Within r²SCAN+rVV10, the CsCl-type RhAl(110) / one sheet of graphene / CsCl-type RhAl(110) junction (listed from the bottom up, matched at 5:12:5 surface cells, strained by up to 0.6%, each crystal's close-packed rows turned from the last one's by 5° then 5°, taking the sheet's zigzag rows) (remark: an idealized interface) is found to have a net Bader charge per area of the lower RhAl of 0.2 e/nm², a net Bader charge per area of the graphene of -0.3 e/nm² and a net Bader charge per area of the upper RhAl of 0.2 e/nm².